Task: estimate the MACE-MPA-0 (machine-learned potential) result for intermetallic Sc$_{4}$Ru$_{3}$Fe (space group #139).
Answer: V/N 16.5 Å^3/atom

Task: estimate the r²SCAN result for InGaPSb (space group Cm).
Answer: V/N 27.1 Å^3/atom

Task: estimate the HSE result for Cs$_{4}$Sn$_{2}$BrCl$_{3}$I$_{4}$ (space group #12).
Answer: V/N 44.8 Å^3/atom

Q: What does GGA-PBEsol give for LaGaN2 (space group P3121)?
A: The V/N is 14.9 Å^3/atom.

Q: What does r²SCAN give for intermetallic Cu$_{4}$Ag$_{2}$Al$_{9}$ (space group #5)?
A: The V/N is 14.6 Å^3/atom.

Task: estimate the r2SCAN+D3(BJ) result for Sc$_{2}$In$_{4}$Te$_{5}$S$_{3}$ (space group #6).
Answer: V/N 30.1 Å^3/atom

Task: estimate the rev-vdW-DF2 result for Hf4SnS10 (space group C2/m).
Answer: V/N 22.3 Å^3/atom

Q: What does MACE-MPA-0 (machine-learned potential) give for Al$_{4}$Si$_{2}$SeS (space group #82)?
A: The V/N is 22.6 Å^3/atom.

Task: estimate the r²SCAN result for intermetallic Cr$_{5}$Al (space group #65) (remark: doubtful).
Answer: V/N 13.3 Å^3/atom

Task: estimate the SevenNet-0+D3(BJ) (machine-learned potential) result for Na5HCl2F2 (space group C2/m).
Answer: V/N 16.4 Å^3/atom

Q: What does PET-OMat-S (machine-learned potential) give for intermetallic Ti$_{5}$Mo (space group #65)?
A: The V/N is 16.9 Å^3/atom.

Q: What does BEEF-vdW give for LaH$_{2}$Br (space group #12)?
A: The V/N is 19.7 Å^3/atom.

Task: estimate the PBEsol+D3(BJ) result for gold aluminum sulfide (AuAlS$_{2}$) (space group #12).
Answer: V/N 18.5 Å^3/atom

Q: What does r²SCAN give for lithium manganese copper oxide (Li$_{14}$MnCuO$_{9}$) (space group #143)?
A: The V/N is 9.1 Å^3/atom.

Task: estimate the r²SCAN result for intermetallic SrAu$_{2}$Ag$_{2}$ (space group #139).
Answer: V/N 22.7 Å^3/atom

Task: estimate the GGA-PBEsol result for intermetallic PtAuGa$_{2}$ (space group #26).
Answer: V/N 16.5 Å^3/atom